First-principles data

| formula | case | functional | remark | result |
|---|---|---|---|---|
| non-crystalline In-Ga oxide of metal composition In:Ga = 1:5 | Ga atom (bonded to 5 O at 1.88 to 2.30 Å), melt-quench model no. 4, without defects | HSE06 on r2SCAN geometries | such values missed their lab check; a learned potential made the glass | ⁷¹Ga NMR quadrupolar coupling parameter C_Q -23.0 MHz |
| amorphous indium gallium zinc oxide with an atomic ratio of In:Ga:Zn = 2:3:1 | Ga atom (bonded to 5 O; 3.67 Å from the defect) at interstitial H (charge +1; as a hydroxyl; nearest metals Ga at 2.4 Å, Ga at 2.5 Å, Ga at 3.2 Å, Ga at 3.2 Å and In at 3.5 Å) | r2SCAN meta-GGA | such values missed their lab check; a learned potential made the glass; includes a lasting rearrangement of the glass | ⁷¹Ga NMR quadrupolar coupling parameter C_Q -36.7 MHz; EFG asymmetry parameter η 0.44 |
| non-crystalline Ga-Zn oxide of metal composition Ga:Zn = 5:1 | Ga atom (bonded to 5 O; 3.93 Å from the defect) at an O vacancy (charge +2; the missing O was bonded to 3 Ga; nearest metals Ga at 1.8 Å, Ga at 2.4 Å, Ga at 2.6 Å, Ga at 2.9 Å and Ga at 3.3 Å) | r2SCAN meta-GGA | such values missed their lab check; a learned potential made the glass; includes a lasting rearrangement of the glass | ⁷¹Ga NMR quadrupolar coupling parameter C_Q -27.8 MHz; EFG asymmetry parameter η 0.60 |
| non-crystalline In-Ga oxide of metal composition In:Ga = 1:2 | Ga atom (bonded to 4 O; 1.91 Å from the defect) at an O vacancy (charge +2; the missing O was bonded to 2 Ga; nearest metals Ga at 1.9 Å, Ga at 2.7 Å, Ga at 2.8 Å, In at 2.8 Å and Ga at 3.1 Å) | HSE06 on r2SCAN geometries | such values missed their lab check; a learned potential made the glass | ⁷¹Ga NMR quadrupolar coupling parameter C_Q -15.4 MHz |
| non-crystalline In-Ga oxide of metal composition In:Ga = 2:1 | Ga atom (bonded to 4 O; 3.05 Å from the defect) at interstitial H (charge -1; as H on metal; nearest metals In at 1.9 Å, In at 2.3 Å, Ga at 3.0 Å, Ga at 3.1 Å and In at 3.2 Å) | r2SCAN meta-GGA | such values missed their lab check; a learned potential made the glass; usually not the lowest form at this charge | ⁷¹Ga NMR quadrupolar coupling parameter C_Q -13.9 MHz; EFG asymmetry parameter η 0.82 |
| amorphous indium gallium zinc oxide with an atomic ratio of In:Ga:Zn = 3:2:1 | Ga atom (bonded to 5 O at 1.84 to 2.19 Å), melt-quench model no. 7, without defects | HSE06 on r2SCAN geometries | such values missed their lab check; a learned potential made the glass; the sign means little, as η is near 1 | ⁷¹Ga NMR quadrupolar coupling parameter C_Q -18.1 MHz |
| amorphous Ga2O3 | Ga atom (bonded to 6 O; to 5 O without the defect; 2.58 Å from the defect) at interstitial H (charge -1; as a hydroxyl; nearest metals Ga at 2.4 Å, Ga at 2.4 Å, Ga at 2.6 Å, Ga at 2.6 Å and Ga at 2.6 Å) | r2SCAN meta-GGA | such values missed their lab check; a learned potential made the glass; metals trap two of the electrons; includes a lasting rearrangement of the glass | ⁷¹Ga NMR quadrupolar coupling parameter C_Q 10.8 MHz; EFG asymmetry parameter η 0.45 |
| non-crystalline Ga-Zn oxide of metal composition Ga:Zn = 1:2 | Ga atom (bonded to 4 O; 3.79 Å from the defect) at interstitial H (charge +1; as a hydroxyl; nearest metals Zn at 2.3 Å, Zn at 2.4 Å, Ga at 2.5 Å, Zn at 2.8 Å and Zn at 3.0 Å) | HSE06 on r2SCAN geometries | such values missed their lab check; a learned potential made the glass | ⁷¹Ga NMR quadrupolar coupling parameter C_Q 23.6 MHz |
| amorphous indium gallium zinc oxide with an atomic ratio of In:Ga:Zn = 1:4:1 | Ga atom (bonded to 4 O at 1.82 to 1.86 Å) (the highest in coupling of 3 such), melt-quench model no. 3, without defects | HSE06 on r2SCAN geometries | such values missed their lab check; a learned potential made the glass | ⁷¹Ga NMR quadrupolar coupling parameter C_Q 22.0 MHz |
| non-crystalline Ga-Zn oxide of metal composition Ga:Zn = 1:1 | Ga atom (bonded to 4 O; 3.46 Å from the defect) at interstitial H (charge -1; as a hydroxyl; nearest metals Zn at 2.4 Å, Ga at 2.5 Å, Ga at 2.6 Å, Zn at 2.6 Å and Ga at 2.9 Å) | HSE06 on r2SCAN geometries | such values missed their lab check; a learned potential made the glass; metals trap two of the electrons | ⁷¹Ga NMR quadrupolar coupling parameter C_Q -9.5 MHz |
| non-crystalline Ga-Zn oxide of metal composition Ga:Zn = 2:1 | Ga atom (bonded to 4 O; 3.61 Å from the defect) at an O vacancy holding two H (charge +2; as one H on metal and a hydroxyl; the missing O was bonded to 2 Ga and 2 Zn; nearest metals Ga at 1.7 Å, Ga at 2.3 Å, Zn at 2.4 Å, Zn at 2.5 Å and Ga at 3.5 Å) | LAK on r2SCAN geometries | such values missed their lab check; a learned potential made the glass | ⁷¹Ga NMR quadrupolar coupling parameter C_Q -14.6 MHz |
| non-crystalline In-Ga oxide of metal composition In:Ga = 1:1 | Ga atom (bonded to 4 O; 2.39 Å from the defect) at an O vacancy with one H 3.7 Å away (charge -1; as H on metal; the missing O was bonded to 1 In and 2 Ga; the metals nearest to the vacant site are In at 1.5 Å, In at 2.0 Å, In at 2.4 Å, In at 3.3 Å and Ga at 3.3 Å) | LAK on r2SCAN geometries | such values missed their lab check; a learned potential made the glass; it may ionize in a larger cell; metals trap two of the electrons, and in HSE06 such forms are almost never as stable as charge +1 | ⁷¹Ga NMR quadrupolar coupling parameter C_Q -11.5 MHz |